Mn$_{5}$Fe$_{5}$Si$_{6}$ (No. 38) was studied in r2SCAN, with independent particles, where its Im(ñ) of the film at 365 nm equals 2.25 and its thin-film refractive index (n) at λ = 365 nm equals 2.34.
Within r2SCAN with the gap of HSE06, with independent particles, Ca$_{2}$Hf$_{3}$O$_{8}$ (No. 12) is found to have an Im(ñ) of the film at 365 nm of 0.00 and a thin-film refractive index (n) at λ = 365 nm of 1.96.
Sc2BiTe (R-3m) was studied in r2SCAN+rVV10, with independent particles, where its Im(ñ) of the film at 365 nm equals 1.82 and its thin-film refractive index (n) at λ = 365 nm equals 2.85.
Er$_{4}$HgS$_{2}$ (No. 63) was studied in r2SCAN, with independent particles, where its Im(ñ) of the film at 365 nm equals 1.73 and its thin-film refractive index (n) at λ = 365 nm equals 2.06.